Simulation summary

Crystal; Space group; System; Theory; Remark; Result
amorphous indium-gallium oxide (1:2 In:Ga); -; "O atom (of a hydroxyl; neighbours Ga at 1.88 Å (which has 4 O), In at 2.21 Å (5 O); H at 0.975 Å; 0.97 Å from the defect) at interstitial H (charge -1; as a hydroxyl; nearest metals Ga at 2.4 Å, Ga at 2.5 Å, Ga at 2.8 Å, In at 2.9 Å and In at 3.2 Å)"; LAK on r2SCAN geometries; "such values missed their lab check; a learned potential made the glass; metals trap two of the electrons, and in HSE06 such forms are almost never as stable as charge +1; includes a lasting rearrangement of the glass; the sign means little, as η is near 1"; "C_Q (e²qQ/h) of ¹⁷O -7.11 MHz; ηQ 0.87"
gaseous Sn(CH2tBu)Cl3; -; name: trichloro(neopentyl)tin; G0W0@ωB97X-D3(BJ)//ωB97X-D3(BJ); not checked against measurements; "binding energy of occupied level 14, counted from the highest, with levels of like energy grouped 16.8 eV; binding energy of occupied level 15, counted from the highest, with levels of like energy grouped 18.6 eV; binding energy of occupied level 16, counted from the highest, with levels of like energy grouped 22.8 eV; binding energy of occupied level 17, counted from the highest, with levels of like energy grouped 24.6 eV; binding energy of occupied level 18, counted from the highest, with levels of like energy grouped 25.4 eV; binding energy of occupied level 19, counted from the highest, with levels of like energy grouped 26.4 eV"
non-polar orthorhombic (Pbcn) HfO2 with Mg on 3.12% of the cation sites, compensating vacancies on 1.56% of the O sites and uncompensated vacancies on 1.56% of the O sites; -; stress-free, one quasi-random Hf31MgO62 cell; r2SCAN+rVV10; -; V per cation 36.20 Å³
α-quartz SiO2; -; Zr substituting for Si paired with S substituting for O, total magnetic moment 0 μB for q = +2 and 1 μB for q = +1, metastable configuration at q = +1; DFT-HSE06; it has rearranged away from the named sites; "total mass-weighted distortion ΔQ (+2/+1) 12.29 amu^½ Å; largest shift in atomic position between the relaxed +2 and +1 charge states 1.10 Å"
antipolar Pbca ZrO2 (001) slab in vacuum (6 cation layers); -; indexed to 10.1 Å × 5.3 Å × 5.1 Å, uncovered surfaces, 1 Ti for Zr per 53 Å² of cell area, dopants in the outermost cation layer; LDA on r2SCAN+rVV10 geometries; not checked against measurements; "energy of solution of rutile TiO2 with formation of monoclinic ZrO2 -0.386 eV per Ti; change in E_vac(dopant side) − E_vac(far side) due to doping 0.18 eV"
α-Ga2O3 (R-3c) with Mo on 3.12% of the Ga sites (1.3×10²¹ cm⁻³); -; periodic array of neutral dopants, at the undoped r2SCAN lattice, no spin-orbit coupling; TASK on r2SCAN geometries; not checked against measurements; "projection of the CBM state onto Mo 0.5 %; conduction band edge spin splitting (minority minus majority) 0.038 eV"
trigonal Ni2Al3; P-3m1, #164; Sb substituting for Ni; RPBE on r2SCAN geometries; "not checked against measurements; may not be converged with the cell's size"; solution energy of Sb relative to bulk Sb and bulk Ni 3.37 eV
hydroxylated bixbyite In2O3(111) substrate with 3.4 × 10¹⁴ bridging OH groups/cm²; -; "C atom (in C2H6InO3; bonded to 3 H and In) of the adsorbed product of the step O-InMe2* + O3 → O-InMe(CH2-OOOH)* (earlier: InMe3 binds at O-H and loses Me as CH4), coverage = 0.56/nm2"; PBEsol ΔSCF on r2SCAN+rVV10 geometries; "its lab check passed, but had no case like this; the product may have lower forms"; C 1s core ionization energy (relative to the vacuum level of the surface with no adsorbate, calibrated using one experimental peak) 288.88 eV
nonpolar o-phase (Pbcn) Hf0.5Zr0.5O2 (110) film with 4 layers of metal ions and vacuum on both sides; -; Miller indices referred to a 5.0 × 5.7 × 5.2 Å cell, alternating Hf and Zr planes, 3 H2O adsorbed per 39 Å² cell on each surface; one-shot HSE06 on r2SCAN+rVV10 orbitals and geometries; "not checked against measurements; it may have no barrier to the lower form; some molecules are loosely bound and turn easily; sensitive to the arrangement of H; only metastable; the k-mesh can miss a band edge"; "IE (higher-E_vac face) 8.11 eV; lower of the two faces' vacuum levels minus the valence band edge energy 7.55 eV; higher-vacuum-level-side electron affinity 1.71 eV; EA (lower-vacuum-level face) 1.15 eV; calculated VBM–CBM gap (counting any surface states) 6.40 eV"
alpha-GaN; -; F substituting for N paired with Cd substituting for Ga, in the q = -1 charge state; DFT-r2SCAN; such values missed their lab check; "initial-state chemical shift of the nitrogen 1s binding energy for one atom 2.6 Å from the centre of the defect, referenced to the perfect lattice -1.07 eV; initial-state chemical shift of the nitrogen 1s binding energy for one atom 2.9 Å from the centre of the defect, referenced to the perfect lattice -0.33 eV; initial-state ΔEB(N 1s), defective minus perfect crystal, for a single atom 3.0 Å from the defect centre (lower signed value of 2 site types there) -0.87 eV; N 1s BE(defective) − BE(pristine), initial state only, single atom, higher-valued of 2 kinds of site at 3.0 Å from the defect centre -0.48 eV; initial-state chemical shift of the nitrogen 1s binding energy for one atom 3.1 Å from the centre of the defect, referenced to the perfect lattice -0.91 eV; initial-state chemical shift of the nitrogen 1s binding energy for one atom 3.5 Å from the centre of the defect, referenced to the perfect lattice -0.42 eV"
elementary step HCOOH* ⟶ CHOH* + O* on a Ru(0001) surface precovered with hexafluoroacetylacetonate at 1.3 nm⁻²; -; 1.59 nm² cell, hfac: hexafluoroacetylacetonate; harmonic transition-state theory on optB88-vdW//rev-vdW-DF2; "the same calculation in rev-vdW-DF2 missed its lab check on clean surfaces' barriers; an adsorbed state may be short-lived"; "log10 of the forward rate coefficient in s⁻¹ at 200 °C 2.3; log10 of the forward rate coefficient in s⁻¹ at 300 °C 4.0; log10 of the forward rate coefficient in s⁻¹ at 400 °C 5.2"
4H-SiC; P63mc, #186; interstitial Zn, 4H phase, neutral defects at a density of 1×10^20 cm^-3; PBEsol (partly with r2SCAN force constants) + T-matrix and Boltzmann transport; "the same calculation in r2SCAN missed its lab check; from a small supercell, whose images affect the defect strongly"; "mode-averaged phonon-defect scattering rate at ν = 2 THz 1.4 ns⁻¹; mode-averaged phonon-defect scattering rate at ν = 3 THz 74 ns⁻¹; mode-averaged phonon-defect scattering rate at ν = 4 THz 200 ns⁻¹; mode-averaged phonon-defect scattering rate at ν = 6 THz 120 ns⁻¹; mode-averaged phonon-defect scattering rate at ν = 8 THz 120 ns⁻¹; mode-averaged phonon-defect scattering rate at ν = 12 THz 97 ns⁻¹"
H-terminated Ge(110) except at the reaction site; -; "reaction Ga(CH3)2* + H* → GaCH3* + CH4(g) (elimination from an adsorbed fragment; the group's CH3 leaves with the other site's H) at two bonded surface atoms (Ge-Ga(CH3)2 and Ge-H), 1.36 nm² simulation cell"; transition-state theory on ωB97M-V//r2SCAN+rVV10; not checked against measurements; "lg(k/s⁻¹) at 300 °C -5.5; lg(k/s⁻¹) at 400 °C -2.8; lg(k/s⁻¹) at 500 °C -0.7"
hexagonal NbN; P-6m2, #187; vacancy-mediated Be diffusion, at a N lattice site with a paired N vacancy, rich limits bounded by the pure elements or by spontaneously forming vacancies, no competing compounds included; PBEsol on r2SCAN geometries; "the same calculation in r2SCAN missed its lab check; diffusion in real samples may be far faster"; "Q with thermal equilibrium vacancies (Nb-rich limit) 4.59 eV; Q with thermal equilibrium vacancies (N-rich limit) 7.25 eV"
hexagonal La2O3; -; N substituting for O paired with Hf substituting for La, charge state +1, total spin 1/2, O site with CN = 6 (avg. O–La 2.73 Å), point group ≈ C1; r2SCAN on HSE06 geometries; this charge is never the stable one; "net unpaired spin on all hafnium atoms combined -0.01 electrons; net unpaired spin on all lanthanum atoms combined 0.05 electrons; net unpaired spin on all nitrogen atoms combined 0.83 electrons; net unpaired spin on all oxygen atoms combined 0.13 electrons"
β-Si3N4(10-10) covered with NH2 (4.5 nm⁻²) and NH (4.5 nm⁻²); -; "band of the Hf-Cl stretch of Cl bonded to Hf (mixed with the wag of NH2 bonded to Si; the higher in wavenumber of 2 such; 2 modes per cell) at the reacting site after the step N-H* + HfCl4 → N-HfCl3* + HCl, slab model with a cell area of 1.3 nm²"; r2SCAN+rVV10; "not checked against measurements; the product may have lower forms; less sure, as it couples to atoms that were held"; integrated IR absorption intensity per cell, polarised along the surface normal 38 km/mol
Fe at the coincidence interface of Cu(111) with Ru(0001); -; one solute atom per 0.72 nm², matched at 13:12 surface cells, rotated by 16.1°, Ru strained by -2.7% and -2.7%; DFT-PBEsol; "the same calculation in r2SCAN missed its lab check; an idealized interface, with no sites tried inside the Ru; the conductor would break within itself first"; solute-induced change in the work of separation per solute atom in the Rice-Wang model, solute on the Cu side after fracture (negative = embrittling) 0.38 eV
aqueous-phase scission of the silicon–oxygen bond in Si(OSiH3)2(OCH3)-OSiH3 (a molecular model for SiO2) by H3PO4; -; microsolvated by 3 extra waters, 1 mol/L etchant, associative route; LC-ωPBE-D3(BJ)/SMD//B3LYP-D4; "this method missed its lab check; a lower path may exist"; "Δ‡G at 25 °C (greatest increase from the reactants or any preceding local minimum) 71.1 kJ mol⁻¹; base-10 logarithm of the per-bond Eyring rate in s⁻¹ at 25 °C and an etchant concentration of 1 mol L⁻¹ 0.3"
Ge at the Mo(110)/α-Al2O3(0001) coincidence interface with Al-terminated α-Al2O3; -; site of lowest segregation energy, one solute atom per 0.77 nm², near-coincidence match of 11:4 surface cells, in-plane rotation 7.1°, misfit accommodated by straining Al2O3 2.4% and -3.9%; DFT-r2SCAN; an idealized interface, with no sites tried inside the Al2O3; "distance from the Ge solute to the nearest Mo atom 2.72 Å; distance from the Ge solute to the nearest Al atom 3.02 Å; distance from the Ge solute to the nearest O atom 3.42 Å; QTAIM charge of the Ge solute -0.75 e; Voronoi atomic volume of segregated Ge 17.8 Å³"
hydroxyl-terminated monoclinic HfO2 (-111) (terminal OH: 2.3 nm⁻², bridging OH: 2.3 nm⁻², H2O: 2.3 nm⁻²); -; "C atom (in C12H33HfN4; bonded to 3 H and N; C-N 1.46 Å; one of 3 alike) of reacted Hf(NEtMe)4 (turned into C12H33HfN4 (with H from the slab, on Hf and O)), coverage = 0.76/nm2"; PBEsol ΔSCF on r2SCAN+rVV10 geometries; "not checked against measurements; other products may be lower"; core-level C 1s binding-energy shift relative to C bonded to 3 H and N in gaseous Hf(NEtMe)4, a mean over 4 such atoms -0.61 eV
amorphous In-Ga-Zn oxide (In:Ga:Zn = 10:1:1); -; O atom (bonded to 2 In and 1 Ga at 1.99 to 2.08 Å), defect-free, quenched sample 7; LAK on r2SCAN geometries; "such values missed their lab check; a learned potential made the glass"; C_Q (e²qQ/h) of ¹⁷O 2.67 MHz
amorphous gallium-zinc oxide (1:5 Ga:Zn); -; "O atom (bonded to 4 Zn; 3.39 Å from the defect) at an O vacancy (charge +2; the missing O was bonded to 1 Ga and 3 Zn; nearest metals Zn at 1.8 Å, Zn at 2.1 Å, Zn at 2.3 Å, Ga at 2.5 Å and Zn at 3.2 Å)"; LAK on r2SCAN geometries; "such values missed their lab check; a learned potential made the glass"; C_Q (e²qQ/h) of ¹⁷O 1.51 MHz
corundum (Al2O3); -; interstitial H paired with C substituting for O, total magnetic moment 0 μB for q = +3 and 1 μB for q = +2, metastable configuration at q = +2; DD-r2SCAN; "it has rearranged away from the named sites; one charge is never the lowest (negative U); the carrier changes its orbital on the way; one vibration describes it poorly; such barriers missed their lab check, and real ones can be far lower"; "electron capture barrier from Marcus theory (initial charge state +3) 0.43 eV; height of the crossing point above the initial-state minimum in the configuration coordinate diagram, hole capture at q = +2 0.06 eV; nonradiative hole capture barrier in the Marcus approximation, charge state +2 before capture 0.00 eV"
the aqueous cleavage of the Si-Si bond of SiH(SiH3)2-SiH3 (a cluster model of silicon) by HF; -; 4 further explicit waters, etchant at 1 mol/L, associative path; r2SCAN-D4/SMD//B3LYP-D4; this method missed its lab check; "Gibbs energy change ΔG for forming the prereaction complex from the separated reactants at 25 °C 30.3 kJ mol⁻¹; ΔG(separated reactants → TS1) for Si-F formation with 2 H transfers at 25 °C 84.7 kJ mol⁻¹; ΔG(separated reactants → intermediate adduct) at 25 °C 81.5 kJ mol⁻¹; Gibbs energy ΔG of the second TS (silicon–silicon bond cleavage and hydrogen transfer) relative to the separate reactants at 25 °C 120.1 kJ mol⁻¹; G_rel of the product complex (25 °C, reference: infinitely separated reactants) -21.3 kJ mol⁻¹"